r2SCAN+D3(BJ) run on Sn3SiS4Se4 (P-3m1) finished: calculated density = 4.918 g/cm3, average nearest-neighbor distance = 2.574 angstrom, unit cell dimension a = 3.650 angstrom, cell length c = 24.24 angstrom, avg. NN distance at the Si site (6 neighbors) = 2.431 angstrom
PBEsol run on hafnium palladium nickel germanide (HfPdNi2Ge2) (#99), +3.6% shear strain between [100] and [001] finished: average nearest-neighbor distance = 2.447 angstrom, d_min(Pd–first shell) = 2.543 angstrom, distance from Pd to its farthest first-shell neighbor = 2.900 angstrom
PBEsol run on Sn3Bi2 intermetallic (#224), at 1 GPa finished: unit cell dimension a = 7.146 angstrom, calculated density = 7.045 g/cm3, average nearest-neighbor distance = 3.094 angstrom, d_min(Bi–first shell) = 3.094 angstrom, distance from Bi to its farthest first-shell neighbor = 3.094 angstrom, volume strain ε_V = -2.443 %
MACE-MPA-0 (machine-learned potential) run on FeIrNi2 intermetallic (#25), +1.5% uniaxial strain along [010], other dimensions held finished: elastic strain energy = 2.810 meV/atom, uniaxial stress (+ tensile, − compressive) = 4.826 GPa